PBEsol gives a (010) thin film of Al2Ru3Ti (about 13 Å thick ({110} on the underlying cubic axes), with Ag for the outermost Al) an E_vac − EF of 4.81 eV.